First-principles data

- RbAuSe (space group No. 63): HSEsol theoretical electronic band gap 2.56 eV
- ScBeGe (space group No. 109): r2SCAN meta-GGA theoretical electronic band gap 0.00 eV
- Tl3WO3F3 (space group No. 8): r2SCAN+rVV10 theoretical electronic band gap 3.49 eV
- NaBF4 (space group No. 121): DD-r2SCANH theoretical electronic band gap 15.28 eV
- RbK3S2 (space group No. 224): HSE06 hybrid DFT theoretical electronic band gap 3.10 eV
- cotunnite-type SrH2 (space group Pnma), start: HSE06: GW (G₀W₀@HSE06) theoretical electronic band gap 5.56 eV
- Na2Te2 (space group No. 194): HSE06 hybrid DFT theoretical electronic band gap 0.90 eV
- Rb2SiO3 (space group No. 63): DFT (PBE) theoretical electronic band gap 3.45 eV
- Mg3Cd2S5 (space group C2): DD-r2SCANH with spin-orbit coupling theoretical electronic band gap 4.30 eV
- KOH (space group No. 36): r2SCAN meta-GGA theoretical electronic band gap 4.56 eV
- BaAu2GeSe4 (space group No. 23): r2SCAN+rVV10 theoretical electronic band gap 0.61 eV
- K3ZnPH2 (space group No. 160): DD-r2SCANH with spin-orbit coupling theoretical electronic band gap 2.73 eV
- AlPO4 (space group No. 70): an optimally tuned hybrid theoretical electronic band gap 10.68 eV; vs experiment: AlPO4 (phase not stated): optical gap = 8.1 eV
- KLi2TaO4 (space group No. 40): DD-r2SCANH with spin-orbit coupling theoretical electronic band gap 7.90 eV
- KNiCl3 (space group P63/mmc): HSE06 hybrid DFT theoretical electronic band gap 4.36 eV
- Rb2CuInBr6 (space group No. 148): HSE06 hybrid DFT theoretical electronic band gap 0.73 eV